First-principles data

We ran HSE06 on La$_{3}$Cu$_{2}$Ga$_{2}$ (#12) and found that its theoretical band gap is 0.00 eV.